Calculated properties

bare Ru(0001) surface, surface Ru atom (bonded to 9 Ru, and to N of the adsorbate; level with the adsorbate-free surface's top heavy atom) beside intact adsorbed aniline, areal coverage of 0.99 per square nanometer
functional: RPBE ΔSCF on r2SCAN+rVV10 geometries
remark: its lab check passed, but had no case like this
BE(Ru 3d5/2) relative to the Fermi edge with single-line experimental calibration: 279.85 eV
Ru 3d5/2 CLS relative to the substrate component: -0.15 eV

bare RuAl(110), surface Ru atom (bonded to 6 Al and 4 Ru, and to F of the adsorbate; level with the adsorbate-free surface's top heavy atom; one of 2 alike) beside reacted F2 (split into 2 × F (on Al and Ru)), coverage 1.00 per nm²
functional: r2SCAN ΔSCF on r2SCAN+rVV10 geometries
remark: its lab check passed, but had no case like this; its calibration, in a metal, may not carry over; other products may be lower
BE(Ru 3d5/2) relative to the Fermi edge with single-line experimental calibration: 278.54 eV